DFT results

* ZrC (Fm-3m), vacancy-mediated Zn diffusion, substituting for C, as a complex with a vacant C site: optB86b-vdW on r²SCAN geometries (remark: not checked against measurements) solute–vacancy binding enthalpy at 0 K (positive when the pair is bound) 0.09 eV